crystal; symmetry; system; method; result
tetragonal RhNiCu₂ (100); I4̄m2; 7.3 Å slab; DFT (PBEsol); "near-Fermi-level density of states (DOS, window half-width ≈ 0.2 eV) 1.223 states/eV per atom; DOS spin polarization near EF -38.14 %; largest local magnetic moment (spin contribution) 0.579 μ_B"
Ta2Se3; P21/m; -; DFT (PBEsol); E_f -0.79 eV/atom
CoAlGe; P4/nmm; -; DFT (r2SCAN); "near-Fermi-level density of states (DOS, window half-width ≈ 0.4 eV) 0.361 states/eV per atom; DOS spin polarization near EF 18.09 %; largest local magnetic moment (spin contribution) 0.662 μ_B"
NiSn; -; (11-20) film, about 14 Å thick, with Sb for the outermost Sn; hybrid DFT (HSE06); theoretical band-gap energy 0.00 eV